Calculated properties

Pb4MgS3Se2 (I4mm), +1.5% [100]/[001] shear strain by HSE06 (remark: doubtful: the cells may differ in a second way, such as a distortion that only some of them made, so their differences needn't come from the stated change) -> calculated minimum direct band gap 1.169 eV, strain-induced change in total energy -1.214 meV atom⁻¹, tangential stress 0.006 GPa
chalcopyrite zinc germanium diphosphide (I-42d), +2% uniaxial deformation along [110] by r²SCAN -> calculated minimum direct band gap 1.438 eV; vs experimental value: unstrained ZnGeP2 (chalcopyrite, I-42d): smallest direct gap 2.37 eV (300 K, A transition, pseudodirect material)